With LAK on r2SCAN geometries, we obtain for an O atom (neighbours Ga at 1.80 Å (which has 3 O), Ga at 1.87 Å (4 O), In at 2.37 Å (5 O); 2.24 Å from the defect) at an O vacancy (charge +1; the missing O was bonded to 2 In, 1 Ga and 1 Zn; nearest metals Ga at 1.6 Å, Zn at 2.0 Å, In at 2.1 Å, In at 2.5 Å and Zn at 3.3 Å) in amorphous InGaZnO4 cooled from the melt at 3 K/ps (remark: not checked against measurements; a learned potential made the glass; this form is never the stable one in HSE06) a ¹⁷O isotropic hfcc of -39.7 MHz, a ¹⁷O hyperfine coupling Axx (smallest-magnitude principal value) of -28.1 MHz, a ¹⁷O HFC tensor principal value of intermediate magnitude of -28.3 MHz and a ¹⁷O hyperfine tensor eigenvalue of greatest magnitude of -62.8 MHz.